Calculated properties

| crystal | symmetry | functional | remark | enthalpy of mixing ΔH<sub>mix</sub> from the P-6m2 end members Li<sub>2</sub>NbVS<sub>4</sub> and Li<sub>2</sub>TaVS<sub>4</sub> [meV per atom] |
|---|---|---|---|---|
| ordered Li<sub>2</sub>Ta<sub>0.5</sub>Nb<sub>0.5</sub>VS<sub>4</sub> | Imm2, no. 44 | HSE06 | doubtful: it includes the strain energy of another functional's geometry | -0.733 |